First-principles data

compound, symmetry, method, CBM effective mass [m₀]
Li2CdSiSe3Te, Cm, r2SCAN, 0.20